DFT results

Zr4MnIr3 (I4/mmm); DFT (r2SCAN); interband contribution to ε_2 at 0.5 eV 99; interband contribution to ε_2 at 0.75 eV 65; interband contribution to ε_2 at 1 eV 42; interband contribution to ε_2 at 1.25 eV 29; interband contribution to ε_2 at 1.5 eV 26; interband contribution to ε_2 at 2 eV 19